First-principles data

Q: What does WC give for NiCu$_{5}$ (C2/m) (-1% biaxial strain in the (001) plane)?
A: The N(E) within ~0.2 eV of E$_{F}$ is 0.417 states/eV per atom.

Task: estimate the PBEsol result for NbMo$_{2}$CN$_{2}$ (P$\bar{6}$m2) (-1% biaxial strain in the (11-20) plane).
Answer: N(E) within ~0.2 eV of E$_{F}$ 0.279 states/eV per atom, E$_{strained}$ − E$_{unstrained}$ 5.746 meV/atom and average in-plane stress (tensile positive) -8.763 GPa

Task: estimate the PBEsol result for V3Mn3Sn2 (P-6m2).
Answer: N(E) within ~0.2 eV of E$_{F}$ 0.914 states/eV per atom, spin polarization near the Fermi level 11.32 % and largest local magnetic moment (spin contribution) 1.524 Bohr magnetons

Q: What does LAK give for ZrSe (P6$_{3}$/mmc)?
A: The N(E) within ~0.2 eV of E$_{F}$ is 0.390 states/eV per atom.

Task: estimate the PBEsol result for HfWVC3 (P3m1).
Answer: N(E) within ~0.2 eV of E$_{F}$ 0.467 states/eV per atom

Task: estimate the PBE result for Mg2PtGa (F-43m).
Answer: N(E) within ~0.2 eV of E$_{F}$ 0.265 states/eV per atom, mean Fermi velocity ⟨v$_{F}$⟩ 10.16 10⁵ m/s, orientationally averaged unscreened plasma frequency 6.735 eV and orientation-averaged ρλ product 11.45 10⁻¹⁶ Ω m²

Q: What does rev-vdW-DF2 give for FeNbSe$_{4}$ (P2/m) (at 3 GPa)?
A: The N(E) within ~0.2 eV of E$_{F}$ is 0.571 states/eV per atom, the spin polarization near the Fermi level is -33.18 % and the largest local magnetic moment (spin contribution) is 0.697 Bohr magnetons.

Task: estimate the PBE result for ordered TiNb$_{0.5}$Ta$_{0.5}$Si$_{2}$ (Pmmm).
Answer: N(E) within ~0.2 eV of E$_{F}$ 0.533 states/eV per atom